Computed values

| Crystal | Symmetry | Case | Method | Remark | Result |
|---|---|---|---|---|---|
| monoclinic BaNi2P3 | #14 | - | DFT-PBEsol | - | density of states within about 0.4 eV of the Fermi level 0.314 states/eV per atom |
| cubic VMnRuZn (110) | #216 | d_slab = 4.2 Å | DFT-PBEsol | doubtful | surface energy 2.22 J/m2 |
| Zr2RuPd | P4/mmm | (110) surface, 4.6 Å film | WC | doubtful: it includes the strain energy of another functional's geometry | surface energy 1.61 J/m2 |
| trigonal Ga5AlP5As | #156 | neutral vacancy on the gallium sublattice (site 1 of 5), 48-atom cell, chemical potentials of the pure elements | DFT (LDA) | doubtful | formation energy 4.11 eV |